Simulation summary

Within r2SCAN meta-GGA, orthorhombic SnCd₂O₄(010) surface (d_slab = 14.9 Å) is found to have an electron affinity of 5.1 eV.
A (010) slab of Al₂InP₃ (film thickness ~12 Å, {110}-oriented with respect to the parent cubic axes, As in place of the outermost P) was studied in GGA-PBE, where its mean nearest-neighbour (NN) spacing equals 2.405 Å, its thickness d from the bottommost to the topmost atom equals 10.91 Å and its nearest-neighbor distance between a substituted site and the rest of the film equals 2.438 Å.